Simulation summary

Crystal & Space group & Functional & Result & experiment \\
\hline
rubidium lithium rhodium bromide (Rb2LiRhBr6) & Fm-3m, no. 225 & derived from HSE06 under pressure (with r2SCAN+rVV10's cells and pressures) & magnitude of the HSE06 bandgap deformation potential aV 0.48 eV & - \\
cesium rhenium fluoride (CsReF4) & I4/mcm, no. 140 & a study of an altermagnet's splitting in HSE06 (with r2SCAN+rVV10's k-mesh correction) & average altermagnetic spin splitting (HSE06) 0.016 eV & - \\
perovskite RbCuF3 & I4/mcm, no. 140 & r2SCAN+rVV10 & E_form -2.42 eV/atom & - \\
sodium chromium titanium oxide (NaCrTiO4) & P1, no. 1 & r2SCAN+U & largest atom-resolved magnetic moment 2.41 μB; saturation magnetization 0.00 T; energy advantage of parallel spin alignment over the best alternative arrangement -9.1 meV per magnetic atom & - \\
vanadium oxide (V3O7) & P21/m, no. 11 & r2SCAN+rVV10 & E_form -2.53 eV/atom & V3O7 (C2/c): formation enthalpy = -2327.9 kJ/mol (298 K) \\
intermetallic KCd2Bi2 & I4/mmm, no. 139 & r2SCAN+rVV10 & V/N 31.6 A^3/atom & - \\
LiInSi2Se6 & Fdd2, no. 43 & r2SCAN+rVV10 & total magnetic moment per atom 0.00 Bohr magnetons per atom & - \\
intermetallic Sr3CdPb2 & P-3m1, no. 164 & GGA-PBE & E_form -0.49 eV/atom & - \\
thallium silver hafnium selenide (Tl2Ag2HfSe4) & P42/mcm, no. 132 & r2SCAN+rVV10 & ρ 7.37 g/cm³; formation energy with respect to competing phases 50 meV/atom; cohesive energy per atom 3.85 eV/atom & - \\
Cs4Mn3V4O15 & C2/m & r2SCAN+U & V/N 18.9 A^3/atom & - \\
BaB4O7 & C2, no. 5 & DD-r2SCANH with spin-orbit coupling & computed bandgap 10.33 eV & - \\
mercury aluminum chromium fluoride (HgAlCrF5) & Imma, no. 74 & r2SCAN+U & ρ 4.62 g/cm³; formation energy with respect to competing phases 44 meV/atom & - \\
silver cobalt fluoride (AgCoF4) & Cmmm, no. 65 & r2SCAN+U & total magnetic moment per atom 0.00 Bohr magnetons per atom & - \\
AsCl3 & R-3, no. 148 & r2SCAN+D4 & total magnetic moment per atom 0.00 Bohr magnetons per atom & - \\
cesium titanium sulfide (Cs2TiS3) & Cmcm, no. 63 & GGA-PBEsol & V/N 30.0 A^3/atom & - \\
lead mercury sulfide (Pb4HgS5) & P1, no. 1 & r2SCAN+rVV10 & computed bandgap 0.68 eV & - \\